ZnCu₂SiSe₂S₂ in C2 | derived from AMSET without the carriers' screening of phonons (r2SCAN's bands fitted to HSE06's, with spin-orbit coupling), and from the phonons' Boltzmann equation (r2SCAN) | dimensionless figure of merit at 600 K, optimised over electron concentration, with the phonon thermal conductivity scaled from 300 K: 0.122
Al₂SrSiO₃N₂ in P2₁2₁2₁ | derived from AMSET without the carriers' screening of phonons (r2SCAN's bands fitted to HSE06's, with spin-orbit coupling), and from the phonons' Boltzmann equation (r2SCAN) | dimensionless figure of merit at 600 K, optimised over electron concentration, with the phonon thermal conductivity scaled from 300 K: 0.0499
ordered Hg₀.₂₅Cd₀.₇₅Se in P4̄3m | derived from AMSET without the carriers' screening of phonons (r2SCAN's bands fitted to HSE06's, with spin-orbit coupling), and from the phonons' Boltzmann equation (r2SCAN+rVV10) | dimensionless figure of merit at 600 K, optimised over electron concentration, with the phonon thermal conductivity scaled from 300 K: 0.311
La2MgNiO6 in R-3 | derived from AMSET without the carriers' screening of phonons (r2SCAN's bands fitted to HSE06's, with spin-orbit coupling), and from the phonons' Boltzmann equation (r2SCAN+U) | dimensionless figure of merit at 600 K, optimised over electron concentration, with the phonon thermal conductivity scaled from 300 K: 0.176
ZnCu₂SiTeSe₃ in Cm | derived from AMSET without the carriers' screening of phonons (r2SCAN's bands fitted to HSE06's, with spin-orbit coupling), and from the phonons' Boltzmann equation (r2SCAN) | dimensionless figure of merit at 600 K, optimised over electron concentration, with the phonon thermal conductivity scaled from 300 K: 0.223
PbLi₂GeS₄ in I4̄2m | derived from AMSET without the carriers' screening of phonons (r2SCAN's bands fitted to HSE06's, with spin-orbit coupling), and from the phonons' Boltzmann equation (r2SCAN+rVV10) | dimensionless figure of merit at 600 K, optimised over electron concentration, with the phonon thermal conductivity scaled from 300 K: 0.381
CuPbAsO₄ in P1̄ | derived from AMSET without the carriers' screening of phonons (r2SCAN's bands fitted to HSE06's, with spin-orbit coupling), and from the phonons' Boltzmann equation (r2SCAN+U+rVV10) | dimensionless figure of merit at 600 K, optimised over electron concentration, with the phonon thermal conductivity scaled from 300 K: 0.11
AgCd2AlSe4 in I-42m | derived from AMSET without the carriers' screening of phonons (r2SCAN's bands fitted to HSE06's, with spin-orbit coupling), and from the phonons' Boltzmann equation (r2SCAN+rVV10) | dimensionless figure of merit at 600 K, optimised over electron concentration, with the phonon thermal conductivity scaled from 300 K: 0.281